Computed values

crystal & case & lab value & method & remark & surface energy [J m⁻²] \\
\hline
beta-cobalt metal & (111) face, 10.0 Å thick layer & Co (Fm-3m): mean surface energy = 1.95 J/m² (solid at melting point) & PBE & doubtful: it includes the strain energy of another functional's geometry & 2.10 \\